{"formula": "SrHOCl", "sg": "P63mc", "xc": "PBEsol", "volume per atom [A^3/atom]": 18.1}